gaseous IMe, name: 1,3-dimethylimidazol-2-ylidene by G0W0@ωB97X-D3(BJ)//ωB97X-D3(BJ) => electron binding energy of occupied level 7, numbered downward from the highest with degenerate levels taken together 14.6 eV, electron binding energy of occupied level 8, numbered downward from the highest with degenerate levels taken together 15.0 eV, electron binding energy of occupied level 9, numbered downward from the highest with degenerate levels taken together 15.4 eV, electron binding energy of occupied level 10, numbered downward from the highest with degenerate levels taken together 15.7 eV, electron binding energy of occupied level 11, numbered downward from the highest with degenerate levels taken together 15.9 eV, electron binding energy of occupied level 12, numbered downward from the highest with degenerate levels taken together 17.4 eV
gaseous H2CN, name: methaniminyl radical by G0W0@ωB97X-D3(BJ)//ωB97X-D3(BJ) (remark: not checked against measurements) => electron binding energy of occupied level 7, numbered downward from the highest with degenerate levels taken together 17.4 eV, electron binding energy of occupied level 8, numbered downward from the highest with degenerate levels taken together 20.0 eV, electron binding energy of occupied level 9, numbered downward from the highest with degenerate levels taken together 20.6 eV, electron binding energy of occupied level 10, numbered downward from the highest with degenerate levels taken together 28.0 eV, electron binding energy of occupied level 11, numbered downward from the highest with degenerate levels taken together 29.1 eV
gaseous HfCl2(OMe)2, name: dichlorodimethoxohafnium by G0W0@ωB97X-D3(BJ)//ωB97X-D3(BJ) (remark: not checked against measurements) => electron binding energy of occupied level 7, numbered downward from the highest with degenerate levels taken together 13.0 eV, electron binding energy of occupied level 8, numbered downward from the highest with degenerate levels taken together 16.0 eV, electron binding energy of occupied level 9, numbered downward from the highest with degenerate levels taken together 16.2 eV, electron binding energy of occupied level 10, numbered downward from the highest with degenerate levels taken together 22.5 eV, electron binding energy of occupied level 11, numbered downward from the highest with degenerate levels taken together 24.1 eV, electron binding energy of occupied level 12, numbered downward from the highest with degenerate levels taken together 30.8 eV
gaseous Ru(dmpd), name: (2,4-dimethylpentadienyl)ruthenium by G0W0@ωB97X-D3(BJ)//ωB97X-D3(BJ) (remark: not checked against measurements) => electron binding energy of occupied level 7, numbered downward from the highest with degenerate levels taken together 8.8 eV, electron binding energy of occupied level 8, numbered downward from the highest with degenerate levels taken together 9.1 eV, electron binding energy of occupied level 9, numbered downward from the highest with degenerate levels taken together 9.5 eV, electron binding energy of occupied level 10, numbered downward from the highest with degenerate levels taken together 9.7 eV, electron binding energy of occupied level 11, numbered downward from the highest with degenerate levels taken together 11.0 eV, electron binding energy of occupied level 12, numbered downward from the highest with degenerate levels taken together 12.0 eV
gaseous NbF5(AsH3), name: (arsine)pentafluoroniobium by G0W0@ωB97X-D3(BJ)//ωB97X-D3(BJ) (remark: not checked against measurements) => electron binding energy of occupied level 7, numbered downward from the highest with degenerate levels taken together 16.3 eV, electron binding energy of occupied level 8, numbered downward from the highest with degenerate levels taken together 16.8 eV, electron binding energy of occupied level 9, numbered downward from the highest with degenerate levels taken together 17.4 eV, electron binding energy of occupied level 10, numbered downward from the highest with degenerate levels taken together 22.3 eV, electron binding energy of occupied level 11, numbered downward from the highest with degenerate levels taken together 35.4 eV, electron binding energy of occupied level 12, numbered downward from the highest with degenerate levels taken together 36.4 eV
gaseous BH(tBu)2, name: bis(tert-butyl)borane by G0W0@ωB97X-D3(BJ)//ωB97X-D3(BJ) => electron binding energy of occupied level 7, numbered downward from the highest with degenerate levels taken together 13.8 eV, electron binding energy of occupied level 8, numbered downward from the highest with degenerate levels taken together 15.0 eV, electron binding energy of occupied level 9, numbered downward from the highest with degenerate levels taken together 15.4 eV, electron binding energy of occupied level 10, numbered downward from the highest with degenerate levels taken together 16.6 eV, electron binding energy of occupied level 11, numbered downward from the highest with degenerate levels taken together 18.2 eV, electron binding energy of occupied level 12, numbered downward from the highest with degenerate levels taken together 19.1 eV
gaseous Si(OMe)3(O2CH), name: (formato)trimethoxysilane by G0W0@ωB97X-D3(BJ)//ωB97X-D3(BJ) => electron binding energy of occupied level 7, numbered downward from the highest with degenerate levels taken together 13.8 eV, electron binding energy of occupied level 8, numbered downward from the highest with degenerate levels taken together 15.3 eV, electron binding energy of occupied level 9, numbered downward from the highest with degenerate levels taken together 15.6 eV, electron binding energy of occupied level 10, numbered downward from the highest with degenerate levels taken together 15.8 eV, electron binding energy of occupied level 11, numbered downward from the highest with degenerate levels taken together 16.1 eV, electron binding energy of occupied level 12, numbered downward from the highest with degenerate levels taken together 16.7 eV
gaseous Y(NMe2)2(OH), name: bis(dimethylamido)(hydroxo)yttrium by G0W0@ωB97X-D3(BJ)//ωB97X-D3(BJ) (remark: not checked against measurements) => electron binding energy of occupied level 7, numbered downward from the highest with degenerate levels taken together 13.4 eV, electron binding energy of occupied level 8, numbered downward from the highest with degenerate levels taken together 14.6 eV, electron binding energy of occupied level 9, numbered downward from the highest with degenerate levels taken together 15.0 eV, electron binding energy of occupied level 10, numbered downward from the highest with degenerate levels taken together 15.0 eV, electron binding energy of occupied level 11, numbered downward from the highest with degenerate levels taken together 15.2 eV, electron binding energy of occupied level 12, numbered downward from the highest with degenerate levels taken together 15.6 eV
gaseous WF4Cl, name: chlorotetrafluorotungsten by G0W0@ωB97X-D3(BJ)//ωB97X-D3(BJ) (remark: not checked against measurements) => electron binding energy of occupied level 7, numbered downward from the highest with degenerate levels taken together 15.0 eV, electron binding energy of occupied level 8, numbered downward from the highest with degenerate levels taken together 15.1 eV, electron binding energy of occupied level 9, numbered downward from the highest with degenerate levels taken together 15.2 eV, electron binding energy of occupied level 10, numbered downward from the highest with degenerate levels taken together 15.5 eV, electron binding energy of occupied level 11, numbered downward from the highest with degenerate levels taken together 15.6 eV, electron binding energy of occupied level 12, numbered downward from the highest with degenerate levels taken together 16.1 eV
gaseous MoCl3(OMe), name: trichloro(methoxo)molybdenum by G0W0@ωB97X-D3(BJ)//ωB97X-D3(BJ) (remark: not checked against measurements) => electron binding energy of occupied level 7, numbered downward from the highest with degenerate levels taken together 12.3 eV, electron binding energy of occupied level 8, numbered downward from the highest with degenerate levels taken together 12.4 eV, electron binding energy of occupied level 9, numbered downward from the highest with degenerate levels taken together 12.8 eV, electron binding energy of occupied level 10, numbered downward from the highest with degenerate levels taken together 12.8 eV, electron binding energy of occupied level 11, numbered downward from the highest with degenerate levels taken together 13.2 eV, electron binding energy of occupied level 12, numbered downward from the highest with degenerate levels taken together 13.4 eV